DFT (r2SCAN) run on Fe2CoAuN (space group P4/mmm) finished: magnetic moment per atom = 1.43 μB/atom
hybrid DFT (HSE06) run on Y3AlO6 (space group Cmc21), Cd at the Al position (CdAl), 1 out of 4 finished: unit cell dimension a = 8.875 Å, lattice parameter b = 11.05 Å, lattice parameter c = 5.410 Å, average of the 4 shortest interatomic distances from the doping site = 2.139 Å, lattice volume change on a per-atom basis = 2.151 %
DFT (r2SCAN) run on YbPt2B (space group P6222) (remark: doubtful) finished: density of states within about 0.4 eV of the Fermi energy = 3.777 states/eV per atom
r²SCAN+D3(BJ) run on Ta2Pt2Se5Te3 (space group P3m1), neutral Li interstitial, 36-atom cell finished: density of states within about 0.4 eV of the Fermi energy = 0.378 states/eV per atom
r²SCAN+rVV10 run on SiO2 (space group C2/c), Nb at the Si position (NbSi) (site 1 of 2), 1 out of 18 finished: substitutional energy = 2.86 eV
hybrid DFT (HSE06) run on CdSn4Te5 (space group I4/m) finished: density of states within about 0.2 eV of the Fermi energy = 0.082 states/eV per atom
DFT (r2SCAN) run on beta-CsBiS2 (space group P21/c), neutral Cs vacancy, 32-atom cell finished: average outward movement of the atoms coordinating the defect site = 0.106 Å, maximum atomic displacement in the host lattice = 0.650 Å
MGGAC run on ThSe2Cl2 (space group C2/m) (remark: doubtful) finished: hole eff. mass (directional harmonic avg.) = 1.290 m₀
OFR2 run on A15 Nb3Al, Pb at the Al position (PbAl), 1 out of 8 finished: density of states within about 0.4 eV of the Fermi energy = 1.227 states/eV per atom
hybrid DFT (HSE06) run on PdNi2Ge4 (space group R-3m), Cu at the Ni position (CuNi), 1 out of 8 finished: density of states within about 0.4 eV of the Fermi energy = 0.273 states/eV per atom
DFT (r2SCAN) run on Nb3Pd2 (space group I4/mmm), (101) surface, 11.0 Å film finished: density of states within about 0.2 eV of the Fermi energy = 0.921 states/eV per atom
DFT (r2SCAN) run on Ti4RuAlN2 (space group P-6m2), (11-20)-oriented surface, t_film = 5.9 Å finished: electron work function = 3.44 eV
DFT (r2SCAN) run on CsMnBiCl6 (space group P312), (11-20)-oriented surface, t_film = 3.4 Å finished: electron affinity χ = 3.84 eV
DFT (r2SCAN) run on CaCu4Zn2 (space group I4/mmm), (101)-oriented surface, t_film = 3.9 Å finished: E_surf = 1.39 J/m²
HISS run on Zr3Ti3NbN7 (space group Cm), H at the N position (HN) (site 1 of 7), 1 out of 21 finished: density of states within about 0.4 eV of the Fermi energy = 0.302 states/eV per atom
MACE-MPA-0 (machine-learned potential) run on Fe4IrAl5 (space group P4/mmm) finished: atomic volume = 12.1 A^3/atom
DFT (PBEsol) run on CaSnSe2 (space group P4/mmm) finished: atomic volume = 26.0 A^3/atom
hybrid DFT (HSE06) run on MgZr3Rh4 (space group R-3m), (11-20)-oriented surface, t_film = 11.4 Å (remark: doubtful: it includes the strain energy of another functional's geometry) finished: E_surf = 1.49 J/m²
r²SCAN+rVV10 run on SrNi2ZnF8 (space group Cmmm), H substituting for F (next to 2 Ni and 1 Zn), 1 in 32 finished: substitutional energy = 4.41 eV
PET-OMat-S (machine-learned potential) run on Cd4Zn2Se5Te (space group P3m1), neutral Zn-on-Cd antisite (site 3 of 4), 36-atom cell, from the pure elements finished: formation enthalpy = -0.28 eV
BLYP run on Hf2Ta2V3C7 (space group R-3m) (remark: doubtful: it includes the strain energy of another functional's geometry) finished: formation energy = -0.70 eV/atom
HSEsol run on Hf5SSe9 (space group Cm), two-dimensional crystal, number of layers: 2 finished: calculated E_g (direct) = 1.312 eV
MS-PBEl run on Lu2Sc2In2O (space group Fmmm) finished: density of states within about 0.4 eV of the Fermi energy = 0.449 states/eV per atom
DFT (r2SCAN) run on HfTi2C (space group Cmmm), neutral O in an interstitial position (O_{i}), relative to the pure elements, supercell of 36 atoms finished: formation enthalpy = -5.45 eV